DFT (r2SCAN) run on Bi2S2Se(100) slab (space group Immm), film 12.2 angstroms in thickness finished: IP = 5.4 eV
r2SCAN+D3(BJ)-ATM run on CaSnZn(110) slab (space group F-43m), film 7.0 angstroms in thickness finished: electron affinity = 3.8 eV
DFT (r2SCAN) run on MnSn2 (manganese distannide) (space group I4/mcm) finished: density of electronic states g(E) within roughly 0.4 eV on either side of the Fermi level = 0.506 states/eV per atom, spin polarisation of the electronic states near the Fermi level = -18.77 %, largest local spin magnetic moment μ_spin = 2.909 Bohr magnetons [experimental value: ordered moment = 2.36 μB (CuAl2 (C16) type, for Mn, 77 K, neutron diffraction)]
HLE17 run on F3Na (space group R-3m) finished: computed band gap = 2.9 eV
PET-OMat-S (machine-learned potential) run on MoV4SSe9 (space group R3m), neutral V vacancy (site 4 of 4), 45-atom cell, from the pure elements (remark: doubtful: it includes the strain energy of another functional's geometry) finished: energy of formation = 3.9 eV
DFT (r2SCAN) run on MnFe2PtCo2 (space group P2/m) finished: net magnetization = 2.4 μB/atom
hybrid DFT (HSE06) run on Ag4HfW4Zr3 (space group I4mm) (remark: doubtful: it includes the strain energy of another functional's geometry) finished: formation energy per atom = 0.0 eV/atom
MS1 run on B4As3P (space group P63mc) finished: electron band mass = 0.31 m_e